First-principles data

Rh₄TiCa₂As₃ (space group #115) was studied in r2SCAN meta-GGA, where its mean Bader atomic volume of calcium equals 13.1 Å³, its mean Bader atomic volume of titanium equals 11.2 Å³, its mean Bader atomic volume of rhodium equals 20.3 Å³ and its mean Bader atomic volume of arsenic equals 19.4 Å³.
Au₃Ba₂As (space group #69) was studied in r2SCAN meta-GGA, where its Ba 5p orbital occupancy per atom equals 6.0, its barycentre of the filled part of the Ba 5p band referenced to the Fermi energy equals -13.88 eV, its Au 5d orbital occupancy per atom equals 9.8, its barycentre of the filled part of the Au 5d band referenced to the Fermi energy equals -4.52 eV, its As 4s orbital occupancy per atom equals 1.8 and its barycentre of the filled part of the As 4s band referenced to the Fermi energy equals -10.68 eV.
Ac₂SF₄ (space group #166) was studied in r2SCAN meta-GGA, where its Ac 6d orbital occupancy per atom equals 1.0, its band center ε_6d − E_VBM of occupied Ac states equals -3.62 eV, its Ac 5f orbital occupancy per atom equals 0.4, its band center ε_5f − E_VBM of occupied Ac states equals -3.41 eV, its S 3p orbital occupancy per atom equals 4.7 and its band center ε_3p − E_VBM of occupied S states equals -0.54 eV.
Within r2SCAN meta-GGA, the 193Ir Mössbauer resonance in Ir₃Hf₂Ca (space group #123) is found to have an average isomer shift relative to Ir metal of 1.16 mm/s.